DFT results

Sr2SeTe (R-3m) was studied in PBEsol, where its atomic volume equals 32.8 Å³/atom.

PtSSe (R-3m) was studied in r2SCAN+D3(BJ), where its min. optical phonon freq. at Γ (imag. as negative) equals 30.85 cm⁻¹.

CrFe5Pd4 (Cmmm) was studied in r²SCAN (remark: doubtful), where its polycrystalline Poisson's ratio ν (Hill average) equals 0.339, its vL (polycrystal) equals 4.829 km s⁻¹, its transverse wave speed cT in a polycrystalline solid equals 2.385 km s⁻¹ and its elastic-constant Debye temperature TD equals 335.1 K.

Within LDA, V2MoCr (F-43m) (+3% biaxial strain in the (001) plane) is found to have an atomic volume of 13.2 Å³/atom.